| Formula | Theory | Remark | Result |
|---|---|---|---|
| CdSe/Zn₀.₁₈₇₅Cd₀.₀₆₂₅Mg₀.₇₅Se heterojunction, coherently strained to (001)-oriented Zn₀.₁₂₅Cd₀.₈₇₅Se | HSE06 + SOC | - | conduction band lineup (Zn₀.₁₈₇₅Cd₀.₀₆₂₅Mg₀.₇₅Se measured from CdSe) 1.02 eV; valence band lineup (CdSe measured from Zn₀.₁₈₇₅Cd₀.₀₆₂₅Mg₀.₇₅Se) 0.503 eV; computed E_g(CdSe) 1.37 eV; computed E_g(Zn₀.₁₈₇₅Cd₀.₀₆₂₅Mg₀.₇₅Se) 2.90 eV |
| In0.375Ga0.625N/In0.375Al0.625N on In0.375Ga0.625N(10−10) | HSE06 + SOC | - | conduction band lineup (In₀.₃₇₅Al₀.₆₂₅N measured from In₀.₃₇₅Ga₀.₆₂₅N) 0.527 eV; computed E_g(In₀.₃₇₅Ga₀.₆₂₅N) 1.88 eV; computed E_g(In₀.₃₇₅Al₀.₆₂₅N) 2.61 eV |
| PbTiO₃/NaTa₀.₂₅Sb₀.₇₅O₃ heterojunction, coherently strained to (001)-oriented GdScO₃ | a dielectric-dependent hybrid + SOC | this method failed a lab check: barrier for electrons | conduction band lineup (NaTa₀.₂₅Sb₀.₇₅O₃ measured from PbTiO₃) -0.191 eV |
| In₀.₃₇₅Ga₀.₆₂₅As₀.₈₁₂₅Sb₀.₁₈₇₅/AlAs heterojunction, coherently strained to (001)-oriented In₀.₄₉Ga₀.₅₁As | HSE06 + SOC | - | conduction band lineup (AlAs measured from In₀.₃₇₅Ga₀.₆₂₅As₀.₈₁₂₅Sb₀.₁₈₇₅) 0.506 eV; valence band lineup (In₀.₃₇₅Ga₀.₆₂₅As₀.₈₁₂₅Sb₀.₁₈₇₅ measured from AlAs) 0.653 eV; computed E_g(In₀.₃₇₅Ga₀.₆₂₅As₀.₈₁₂₅Sb₀.₁₈₇₅) 0.513 eV; computed E_g(AlAs) 1.67 eV |
| AlN/Al0.625Ga0.375N on Al0.625Ga0.375N(0001) | HSE06 + SOC | - | conduction band lineup (Al₀.₆₂₅Ga₀.₃₇₅N measured from AlN) -0.623 eV; computed E_g(AlN) 5.43 eV; computed E_g(Al₀.₆₂₅Ga₀.₃₇₅N) 4.61 eV |
| GaAs/AlP heterojunction, coherently strained to (001)-oriented GaAs | HSE06 + SOC | - | conduction band lineup (AlP measured from GaAs) -0.337 eV; valence band lineup (GaAs measured from AlP) 0.919 eV; computed E_g(GaAs) 1.30 eV; computed E_g(AlP) 1.89 eV |
| GaAsSb (37.5% Sb)/In₀.₅Al₀.₅As₀.₈₇₅Sb₀.₁₂₅ heterojunction, coherently strained to (001)-oriented In₀.₃₇₅Al₀.₆₂₅As | HSE06 + SOC | - | conduction band lineup (In₀.₅Al₀.₅As₀.₈₇₅Sb₀.₁₂₅ measured from GaAs₀.₆₂₅Sb₀.₃₇₅) 0.0820 eV; valence band lineup (GaAs₀.₆₂₅Sb₀.₃₇₅ measured from In₀.₅Al₀.₅As₀.₈₇₅Sb₀.₁₂₅) 0.376 eV; computed E_g(GaAs₀.₆₂₅Sb₀.₃₇₅) 0.766 eV; computed E_g(In₀.₅Al₀.₅As₀.₈₇₅Sb₀.₁₂₅) 1.22 eV |
| KTaO₃/CaSnO₃ heterojunction, coherently strained to (001)-oriented GdScO₃ | a dielectric-dependent hybrid + SOC | this method failed a lab check: barrier for electrons | conduction band lineup (CaSnO₃ measured from KTaO₃) 0.567 eV |
| Ge/Si0.625Ge0.375 on Si(001) | HSE06 + SOC | - | conduction band lineup (Si₀.₆₂₅Ge₀.₃₇₅ measured from Ge) -0.268 eV; valence band lineup (Ge measured from Si₀.₆₂₅Ge₀.₃₇₅) 0.670 eV; computed E_g(Ge) 0.455 eV; computed E_g(Si₀.₆₂₅Ge₀.₃₇₅) 0.856 eV |
| InGaAs (37.5% In)/AlAsP (37.5% P) heterojunction, coherently strained to (001)-oriented In₀.₁₂₅Ga₀.₈₇₅As | HSE06 + SOC | - | conduction band lineup (AlAs₀.₆₂₅P₀.₃₇₅ measured from In₀.₃₇₅Ga₀.₆₂₅As) 0.304 eV; valence band lineup (In₀.₃₇₅Ga₀.₆₂₅As measured from AlAs₀.₆₂₅P₀.₃₇₅) 0.747 eV; computed E_g(In₀.₃₇₅Ga₀.₆₂₅As) 0.792 eV; computed E_g(AlAs₀.₆₂₅P₀.₃₇₅) 1.84 eV |
| GaAs0.5625Sb0.4375/In0.5625Al0.4375P on GaAs(001) | HSE06 + SOC | - | conduction band lineup (In₀.₅₆₂₅Al₀.₄₃₇₅P measured from GaAs₀.₅₆₂₅Sb₀.₄₃₇₅) 0.0488 eV; valence band lineup (GaAs₀.₅₆₂₅Sb₀.₄₃₇₅ measured from In₀.₅₆₂₅Al₀.₄₃₇₅P) 1.29 eV; computed E_g(GaAs₀.₅₆₂₅Sb₀.₄₃₇₅) 0.866 eV; computed E_g(In₀.₅₆₂₅Al₀.₄₃₇₅P) 2.20 eV |
| AlAsSb (50% Sb)/AlAsSb (43.75% Sb) heterojunction, coherently strained to (001)-oriented AlAs₀.₅₇₂Sb₀.₄₂₈ | HSE06 + SOC | - | conduction band lineup (AlAs₀.₅₆₂₅Sb₀.₄₃₇₅ measured from AlAs₀.₅Sb₀.₅) -0.0702 eV; valence band lineup (AlAs₀.₅Sb₀.₅ measured from AlAs₀.₅₆₂₅Sb₀.₄₃₇₅) 0.0577 eV; computed E_g(AlAs₀.₅Sb₀.₅) 1.57 eV; computed E_g(AlAs₀.₅₆₂₅Sb₀.₄₃₇₅) 1.55 eV |
| PbTiO₃/K₀.₅Na₀.₅SbO₃ heterojunction, coherently strained to (001)-oriented KTaO₃ | a dielectric-dependent hybrid + SOC | this method failed a lab check: barrier for electrons | conduction band lineup (K₀.₅Na₀.₅SbO₃ measured from PbTiO₃) -2.04 eV |
| In₀.₅Ga₀.₅As₀.₉₃₇₅P₀.₀₆₂₅/In₀.₇₅Al₀.₂₅As₀.₁₂₅P₀.₈₇₅ heterojunction, coherently strained to (001)-oriented InP | HSE06 + SOC | - | conduction band lineup (In₀.₇₅Al₀.₂₅As₀.₁₂₅P₀.₈₇₅ measured from In₀.₅Ga₀.₅As₀.₉₃₇₅P₀.₀₆₂₅) 0.534 eV; valence band lineup (In₀.₅Ga₀.₅As₀.₉₃₇₅P₀.₀₆₂₅ measured from In₀.₇₅Al₀.₂₅As₀.₁₂₅P₀.₈₇₅) 0.424 eV; computed E_g(In₀.₅Ga₀.₅As₀.₉₃₇₅P₀.₀₆₂₅) 0.698 eV; computed E_g(In₀.₇₅Al₀.₂₅As₀.₁₂₅P₀.₈₇₅) 1.66 eV |
| Si/GeSn (3.125% Sn) heterojunction, coherently strained to (001)-oriented Si₀.₉₆Ge₀.₀₄ | HSE06 + SOC | - | conduction band lineup (Ge₀.₉₆₈₇₅Sn₀.₀₃₁₂₅ measured from Si) 0.400 eV; valence band lineup (Si measured from Ge₀.₉₆₈₇₅Sn₀.₀₃₁₂₅) -1.11 eV; computed E_g(Si) 1.10 eV; computed E_g(Ge₀.₉₆₈₇₅Sn₀.₀₃₁₂₅) 0.388 eV |
| β-(Al₀.₁₂₅Ga₀.₈₇₅)₂O₃/β-AlIn₀.₅Ga₀.₅O₃ heterojunction, coherently strained to (2̄01)-oriented β-Ga₂O₃ | a dielectric-dependent hybrid + SOC | - | conduction band lineup (β-AlIn0.5Ga0.5O3 measured from β-(Al0.125Ga0.875)2O3) 0.132 eV; computed E_g(β-(Al0.125Ga0.875)2O3) 5.25 eV; computed E_g(β-AlIn₀.₅Ga₀.₅O₃) 5.13 eV |
| InAs0.8125Sb0.1875/AlAs0.375Sb0.625 on In0.9375Al0.0625As(001) | HSE06 + SOC | - | conduction band lineup (AlAs₀.₃₇₅Sb₀.₆₂₅ measured from InAs₀.₈₁₂₅Sb₀.₁₈₇₅) 1.08 eV; valence band lineup (InAs₀.₈₁₂₅Sb₀.₁₈₇₅ measured from AlAs₀.₃₇₅Sb₀.₆₂₅) 0.199 eV; computed E_g(InAs₀.₈₁₂₅Sb₀.₁₈₇₅) 0.112 eV; computed E_g(AlAs₀.₃₇₅Sb₀.₆₂₅) 1.39 eV |
| In₀.₅₆₂₅Al₀.₀₆₂₅Ga₀.₃₇₅As/In₀.₄₃₇₅Al₀.₄₃₇₅Ga₀.₁₂₅As heterojunction, coherently strained to (001)-oriented InP | HSE06 + SOC | - | conduction band lineup (In₀.₄₃₇₅Al₀.₄₃₇₅Ga₀.₁₂₅As measured from In₀.₅₆₂₅Al₀.₀₆₂₅Ga₀.₃₇₅As) 0.419 eV; valence band lineup (In₀.₅₆₂₅Al₀.₀₆₂₅Ga₀.₃₇₅As measured from In₀.₄₃₇₅Al₀.₄₃₇₅Ga₀.₁₂₅As) 0.183 eV; computed E_g(In₀.₅₆₂₅Al₀.₀₆₂₅Ga₀.₃₇₅As) 0.691 eV; computed E_g(In₀.₄₃₇₅Al₀.₄₃₇₅Ga₀.₁₂₅As) 1.29 eV |
| PbZr₀.₅Ti₀.₅O₃/SrSnO₃ heterojunction, coherently strained to (001)-oriented Sr₀.₅Pb₀.₅HfO₃ | a dielectric-dependent hybrid + SOC | this method failed a lab check: barrier for electrons | conduction band lineup (SrSnO₃ measured from PbZr₀.₅Ti₀.₅O₃) -0.517 eV |
| InAs0.875Sb0.125/AlAs0.5Sb0.5 on InAs(001) | HSE06 + SOC | - | conduction band lineup (AlAs₀.₅Sb₀.₅ measured from InAs₀.₈₇₅Sb₀.₁₂₅) 1.05 eV; valence band lineup (InAs₀.₈₇₅Sb₀.₁₂₅ measured from AlAs₀.₅Sb₀.₅) 0.163 eV; computed E_g(InAs₀.₈₇₅Sb₀.₁₂₅) 0.136 eV; computed E_g(AlAs₀.₅Sb₀.₅) 1.35 eV |
| InAsP (25% P)/InAsP (87.5% P) heterojunction, coherently strained to (001)-oriented InAs₀.₆₂₅P₀.₃₇₅ | HSE06 + SOC | - | conduction band lineup (InAs₀.₁₂₅P₀.₈₇₅ measured from InAs₀.₇₅P₀.₂₅) 0.290 eV; valence band lineup (InAs₀.₇₅P₀.₂₅ measured from InAs₀.₁₂₅P₀.₈₇₅) 0.212 eV; computed E_g(InAs₀.₇₅P₀.₂₅) 0.547 eV; computed E_g(InAs₀.₁₂₅P₀.₈₇₅) 1.05 eV |
| In₀.₁₂₅Al₀.₁₂₅Ga₀.₇₅As/Al₀.₀₆₂₅Ga₀.₉₃₇₅As₀.₁₈₇₅P₀.₈₁₂₅ heterojunction, coherently strained to (001)-oriented GaAs | HSE06 + SOC | - | conduction band lineup (Al₀.₀₆₂₅Ga₀.₉₃₇₅As₀.₁₈₇₅P₀.₈₁₂₅ measured from In₀.₁₂₅Al₀.₁₂₅Ga₀.₇₅As) 0.127 eV; valence band lineup (In₀.₁₂₅Al₀.₁₂₅Ga₀.₇₅As measured from Al₀.₀₆₂₅Ga₀.₉₃₇₅As₀.₁₈₇₅P₀.₈₁₂₅) 0.249 eV; computed E_g(In₀.₁₂₅Al₀.₁₂₅Ga₀.₇₅As) 1.28 eV; computed E_g(Al₀.₀₆₂₅Ga₀.₉₃₇₅As₀.₁₈₇₅P₀.₈₁₂₅) 1.66 eV |
| Ge0.875Sn0.125/Si0.25Ge0.75 on Si0.25Ge0.75(001) | HSE06 + SOC | - | conduction band lineup (Si₀.₂₅Ge₀.₇₅ measured from Ge₀.₈₇₅Sn₀.₁₂₅) 0.0715 eV; valence band lineup (Ge₀.₈₇₅Sn₀.₁₂₅ measured from Si₀.₂₅Ge₀.₇₅) 0.514 eV; computed E_g(Si₀.₂₅Ge₀.₇₅) 0.925 eV |
| GaAsSb (25% Sb)/InP heterojunction, coherently strained to (001)-oriented InP | HSE06 + SOC | - | conduction band lineup (InP measured from GaAs₀.₇₅Sb₀.₂₅) 0.0554 eV; valence band lineup (GaAs₀.₇₅Sb₀.₂₅ measured from InP) 0.728 eV; computed E_g(GaAs₀.₇₅Sb₀.₂₅) 0.600 eV; computed E_g(InP) 1.38 eV |
| In₀.₃₇₅Ga₀.₆₂₅As₀.₈₇₅Sb₀.₁₂₅/In₀.₀₆₂₅Al₀.₆₈₇₅Ga₀.₂₅As₀.₅₆₂₅Sb₀.₄₃₇₅ heterojunction, coherently strained to (001)-oriented InP | HSE06 + SOC | - | conduction band lineup (In₀.₀₆₂₅Al₀.₆₈₇₅Ga₀.₂₅As₀.₅₆₂₅Sb₀.₄₃₇₅ measured from In₀.₃₇₅Ga₀.₆₂₅As₀.₈₇₅Sb₀.₁₂₅) 0.938 eV; valence band lineup (In₀.₃₇₅Ga₀.₆₂₅As₀.₈₇₅Sb₀.₁₂₅ measured from In₀.₀₆₂₅Al₀.₆₈₇₅Ga₀.₂₅As₀.₅₆₂₅Sb₀.₄₃₇₅) 0.102 eV; computed E_g(In₀.₃₇₅Ga₀.₆₂₅As₀.₈₇₅Sb₀.₁₂₅) 0.502 eV; computed E_g(In₀.₀₆₂₅Al₀.₆₈₇₅Ga₀.₂₅As₀.₅₆₂₅Sb₀.₄₃₇₅) 1.54 eV |
| In0.5625Al0.125Ga0.3125As/In0.5Al0.5As0.9375P0.0625 on InP(001) | HSE06 + SOC | - | conduction band lineup (In₀.₅Al₀.₅As₀.₉₃₇₅P₀.₀₆₂₅ measured from In₀.₅₆₂₅Al₀.₁₂₅Ga₀.₃₁₂₅As) 0.476 eV; valence band lineup (In₀.₅₆₂₅Al₀.₁₂₅Ga₀.₃₁₂₅As measured from In₀.₅Al₀.₅As₀.₉₃₇₅P₀.₀₆₂₅) 0.224 eV; computed E_g(In₀.₅₆₂₅Al₀.₁₂₅Ga₀.₃₁₂₅As) 0.771 eV; computed E_g(In₀.₅Al₀.₅As₀.₉₃₇₅P₀.₀₆₂₅) 1.47 eV |
| ZnCdSe (62.5% Zn)/Zn₀.₁₂₅Mg₀.₈₇₅S₀.₃₇₅Se₀.₆₂₅ heterojunction, coherently strained to (001)-oriented Zn₀.₆₂₅Cd₀.₃₇₅Se | HSE06 + SOC | - | conduction band lineup (Zn₀.₁₂₅Mg₀.₈₇₅S₀.₃₇₅Se₀.₆₂₅ measured from Zn₀.₆₂₅Cd₀.₃₇₅Se) 0.716 eV; valence band lineup (Zn₀.₆₂₅Cd₀.₃₇₅Se measured from Zn₀.₁₂₅Mg₀.₈₇₅S₀.₃₇₅Se₀.₆₂₅) 0.906 eV; computed E_g(Zn₀.₆₂₅Cd₀.₃₇₅Se) 1.85 eV; computed E_g(Zn₀.₁₂₅Mg₀.₈₇₅S₀.₃₇₅Se₀.₆₂₅) 3.47 eV |
| Si₀.₀₆₂₅Ge₀.₉₀₆₂₅Sn₀.₀₃₁₂₅/Si heterojunction, coherently strained to (110)-oriented Si | HSE06 + SOC | a layer has next to no gap | conduction band lineup (Si measured from Si₀.₀₆₂₅Ge₀.₉₀₆₂₅Sn₀.₀₃₁₂₅) -0.0351 eV; computed E_g(Si) 1.12 eV |
| SiGe (81.25% Ge)/Si heterojunction, coherently strained to (001)-oriented Si₀.₂₅Ge₀.₇₅ | HSE06 + SOC | - | conduction band lineup (Si measured from Si₀.₁₈₇₅Ge₀.₈₁₂₅) -0.763 eV; valence band lineup (Si₀.₁₈₇₅Ge₀.₈₁₂₅ measured from Si) 0.458 eV; computed E_g(Si₀.₁₈₇₅Ge₀.₈₁₂₅) 0.932 eV; computed E_g(Si) 0.627 eV |
| GaAs0.5Sb0.5/In0.25Al0.75As on In0.15Ga0.85As(001) | HSE06 + SOC | - | conduction band lineup (In₀.₂₅Al₀.₇₅As measured from GaAs₀.₅Sb₀.₅) 0.0998 eV; valence band lineup (GaAs₀.₅Sb₀.₅ measured from In₀.₂₅Al₀.₇₅As) 0.948 eV; computed E_g(GaAs₀.₅Sb₀.₅) 0.844 eV; computed E_g(In₀.₂₅Al₀.₇₅As) 1.89 eV |
| InGaAs (81.25% In)/In₀.₀₆₂₅Al₀.₆₈₇₅Ga₀.₂₅As₀.₅₆₂₅Sb₀.₄₃₇₅ heterojunction, coherently strained to (001)-oriented InP | HSE06 + SOC | - | conduction band lineup (In₀.₀₆₂₅Al₀.₆₈₇₅Ga₀.₂₅As₀.₅₆₂₅Sb₀.₄₃₇₅ measured from In₀.₈₁₂₅Ga₀.₁₈₇₅As) 1.11 eV; valence band lineup (In₀.₈₁₂₅Ga₀.₁₈₇₅As measured from In₀.₀₆₂₅Al₀.₆₈₇₅Ga₀.₂₅As₀.₅₆₂₅Sb₀.₄₃₇₅) 0.00702 eV; computed E_g(In₀.₈₁₂₅Ga₀.₁₈₇₅As) 0.421 eV; computed E_g(In₀.₀₆₂₅Al₀.₆₈₇₅Ga₀.₂₅As₀.₅₆₂₅Sb₀.₄₃₇₅) 1.54 eV |
| In₀.₆₂₅Ga₀.₃₇₅As₀.₉₃₇₅P₀.₀₆₂₅/InAsP (75% P) heterojunction, coherently strained to (001)-oriented InP | HSE06 + SOC | - | conduction band lineup (InAs₀.₂₅P₀.₇₅ measured from In₀.₆₂₅Ga₀.₃₇₅As₀.₉₃₇₅P₀.₀₆₂₅) 0.237 eV; valence band lineup (In₀.₆₂₅Ga₀.₃₇₅As₀.₉₃₇₅P₀.₀₆₂₅ measured from InAs₀.₂₅P₀.₇₅) 0.261 eV; computed E_g(In₀.₆₂₅Ga₀.₃₇₅As₀.₉₃₇₅P₀.₀₆₂₅) 0.595 eV; computed E_g(InAs₀.₂₅P₀.₇₅) 1.09 eV |